{"compound": "Ge(111):H with a single H on every topmost Ge atom", "method": "HSE06 ΔSCF on r2SCAN+rVV10 geometries", "remark": "a 3p hole stands in for the 3d one", "Ge 3d5/2 core ionization energy at an interior site around 4 Å deep (from the vacuum level, calibrated to one experimental peak) [eV]": 33.82}